Rh8Zn5B4(010) surface (Cmmm, no. 65) (3 Zn termination above 2 Rh) was studied in r2SCAN, where its workfunction equals 3.8 eV.
C14 TiCr2(0001) surface (a half layer of Cr termination above Ti) was studied in r2SCAN, where its workfunction equals 3.1 eV.
Within r2SCAN, the (001) surface of Hf3TiSi4 (Pm) (ending in half a plane of Si over Hf, Hf, Si and Si) is found to have a workfunction of 4.4 eV.
Within r2SCAN, AgAsSe(10-1) surface (P2_1, no. 4) (Ag termination above AsSe) is found to have a workfunction of 4.9 eV.
Heusler YAu2In(111) surface (Fm-3m, no. 225) (In termination above Au) was studied in r2SCAN, where its workfunction equals 4.4 eV.
SrNi2Ge(0001) surface (P6_3/mmc, no. 194) (a half layer of Sr termination above Ni) was studied in r2SCAN, where its workfunction equals 2.4 eV.
Within r2SCAN, Fe5SiB2(110) surface (I4/mcm, no. 140) (2 Fe termination above Fe2Si2) is found to have a workfunction of 4.6 eV.
Within r2SCAN, delta-TaN(331) surface (a half layer of Ta termination above N) is found to have a workfunction of 4.0 eV. Measurements on TaN (phase not stated) find a work function of 4.3 eV (film, approximate, gate metal).
Ta2FeB2(110) surface (P4/mbm, no. 127) (a half layer of B termination above Ta) was studied in r2SCAN, where its workfunction equals 4.6 eV.
The (10-10) surface of Y2Co12P7 (P-6) (ending in Co over P and Y) was studied in r2SCAN, where its workfunction equals 3.8 eV.
Ba3Mg2As4(010) surface (C2/m, no. 12) (Ba3Mg2As4 termination above Ba3Mg2As4) was studied in r2SCAN+rVV10, where its workfunction equals 3.1 eV.
Within r2SCAN, ScZr5N6(001) surface (C2/m, no. 12) (a half layer of ScZr2 termination above 3 N) is found to have a workfunction of 3.5 eV.
Within r2SCAN, Cu2Si(001) surface (Immm, no. 71) (Cu termination above Si) is found to have a workfunction of 4.3 eV.
Within r2SCAN+rVV10, Zr2TiTe6(10-1) surface (C2/m, no. 12) (Te termination above Ti) is found to have a workfunction of 5.2 eV.
Within r2SCAN, Sc3Pt2Ga4(31-3) surface (C2/m, no. 12) (Sc3Pt2Ga4 termination above Sc3Pt2Ga4) is found to have a workfunction of 4.3 eV.
Within r2SCAN, Heusler Ni2CuSn(100) surface (a half layer of Ni termination above CuSn) is found to have a workfunction of 4.4 eV.